Calculated properties

crystal	symmetry	case	experimental value	functional	theoretical band-gap energy [eV]
CsTlTeSe₂	#12	-	-	hybrid DFT (HSE06)	0.00
W2CoNi	C2/m	-	-	HISS	0.00
Mg-Sc-Fe compound MgSc₃Fe₂	#123	(101) face, 11.9 Å thick film	-	hybrid DFT (HSE06)	0.00
Ag₃PSe₄	#31	-	-	hybrid DFT (HSE06)	1.31
Cu2Al	I41/amd	-	-	hybrid DFT (HSE06)	0.00
Sc-Al compound ScAl₂	#194	(101̄0) face, 13.8 Å thick film	bulk ScAl2 (C15 (Cu2Mg type), Fd-3m): band gap = 0 eV (a metal, no gap)	MVS	0.00
MoRuGe	-	(11-20) film, about 8 Å thick (on the ordered crystal's own axes), with Co for the outermost Ru	-	hybrid DFT (HSE06)	0.00
Sc2Ag2C	R-3m	(10-11) surface, 11.2 Å film	-	optB86b-vdW	0.00
rubidium actinium osmium oxide (Rb₂AcOsO₆)	#225	(110) face, 12.3 Å thick film	-	hybrid DFT (HSE06)	0.00
La₄H₈BrCl₃	#6	-	-	r²SCAN+D3(BJ)	2.65
anatase TiO₂ (101)	-	10.5 Å thick film	bulk TiO2 (anatase, I41/amd): band gap = 3.2 eV (bulk)	HSE12s	4.49
Hf2PdP2	P63/mmc	-	-	rev-vdW-DF2	0.00